Computed values

1. rhombohedral Sc3Hf4N8 (R-3m): r²SCAN+rVV10 shear modulus μ 119 GPa, E 303 GPa
2. monoclinic TaSb3O8 (Pc): r²SCAN enthalpy of formation -1.96 eV atom⁻¹
3. orthorhombic HfW2O6 (Pbcn), (110) surface: r²SCAN surface energy γ 0.64 J m-2
4. chalcopyrite AuInTe2: r²SCAN+rVV10 volume 32.8 Å³/atom
5. Lu5Co4Ge10 (P4/mbm), (100) surface, no spin: r²SCAN surface energy γ 1.50 J m-2
6. triclinic BiSbClF7 (P-1): HSE volume 23.6 Å³/atom
7. triclinic CaY8Mn7O24 (P-1): r²SCAN+U largest atomic magnetic moment 3.37 μ_B, magnetization 0.68 T, ferromagnetic stabilization energy relative to the lowest competing magnetic order 6 meV per magnetic atom
8. tetragonal Ti2IrAg2 (I4/mmm): r²SCAN volume 16.3 Å³/atom
9. tetragonal GaAlN2 (I-42d): r²SCAN net magnetic moment μ 0.00 μ_B/atom
10. cubic Li5AlHF7 (P2_13): HSE calculated E_g^dir 7.80 eV
11. rhombohedral HgSnF6 (R-3): r²SCAN+rVV10 incompressibility 32 GPa
12. Ta4Re (I4/m): r²SCAN density 17.51 g cm⁻³, formation energy with respect to competing phases 10 meV atom⁻¹, cohesive energy E_c 8.11 eV atom⁻¹, DOS at E_F 0.76 per eV per atom
13. orthorhombic Dy2Ru2GaSi3 (Amm2): r²SCAN density 7.94 g cm⁻³, formation energy with respect to competing phases 19 meV atom⁻¹, DOS at E_F 0.33 per eV per atom
14. orthorhombic Ba2BiVO6 (Cmc2_1): r²SCANh calculated E_g^dir 3.95 eV, density 5.57 g cm⁻³, formation energy with respect to competing phases 46 meV atom⁻¹
15. monoclinic Sc16Pt7Ge8 (Pm): r²SCAN net magnetic moment μ 0.03 μ_B/atom
16. L21 Co2TaAl, (110) surface: RPBE RPBE ΔE_ads(*H) -0.72 eV, RPBE ΔE_ads(*N) -1.57 eV, RPBE adsorption energy difference E_ads(H) − E_ads(N) 0.84 eV
17. orthorhombic ZnGe2F6 (Pmn2_1): HSE calculated E_g^dir 5.86 eV, calculated E_gap with SO coupling 5.78 eV
18. skutterudite Sn3Ir2Te3: r²SCAN+rVV10 volume 25.7 Å³/atom
19. hexagonal Ca2SeS (P6_3/mmc): r²SCAN volume 24.7 Å³/atom
20. rhombohedral K4Li3Tl2Ga3F18 (R-3m): r²SCAN net magnetic moment μ 0.00 μ_B/atom
21. tetragonal La3Al2O7 (I4/mmm): r²SCAN incompressibility 189 GPa
22. triclinic Ba5In3HfTa3O18 (P-1), neutral In vacancy (V_{In}), μ_In at the In-rich limit: r²SCAN formation energy 0.39 eV
23. orthorhombic LaRhAl2 (Cmcm): r²SCAN incompressibility 80 GPa
24. tetragonal PaFeRu2 (I4/mmm): r²SCAN largest atomic magnetic moment 3.00 μ_B, magnetization 0.60 T, absolute value of the spin polarization at E_F 18 %